DFT results

Q: What does r²SCAN give for the La-Ag-Au-Sn compound LaAgAuSn (F-43m)?
A: The C_abs/V of a small sphere in water (400–700 nm) is 25 μm²/μm³ and the C_abs/V of a small sphere in water (700–1350 nm) is 3.9 μm²/μm³.

Q: What does r²SCAN give for CeHPo (P-6m2)?
A: The mh (∥ ab) is 28 m0 and the mh* along c is 4.5 m0.

Task: estimate the r2SCAN+rVV10 result for PuOCl (R-3m).
Answer: net spin moment 0.00 μB/atom

Task: estimate the r²SCAN result for Ca4YS5 (I4/mmm).
Answer: C_abs/V of a small sphere in water (400–700 nm) 1.8 μm²/μm³ and C_abs/V of a small sphere in water (700–1350 nm) 24 μm²/μm³

Q: What does r²SCAN give for the silver hafnium sulfide Ag3Hf3S8 (R-3m)?
A: The Ag–S nearest-neighbor distance is 2.49 Å and the Hf–S nearest-neighbor distance is 2.53 Å.

Task: estimate the r²SCAN result for the Ca-Pd-In compound Ca2Pd3In (R-3m).
Answer: average Bader volume of Ca 14.2 Å³, average Bader volume of Pd 23.9 Å³ and average Bader volume of In 21.4 Å³

Task: estimate the r²SCAN result for the rubidium potassium copper oxide Rb2KCuO2 (Pnnm).
Answer: rubidium 4p occupation number per atom 5.9, occupied Rb 4p band center relative to the valence band maximum -11.61 eV, potassium 3p occupation number per atom 5.9, occupied K 3p band center relative to the valence band maximum -14.51 eV, copper 3d occupation number per atom 9.5 and occupied Cu 3d band center relative to the valence band maximum -1.69 eV

Task: estimate the HSE result for the calcium thorium zirconium nitride Ca3Th2ZrN6 (C2/m).
Answer: calculated band-gap energy 1.95 eV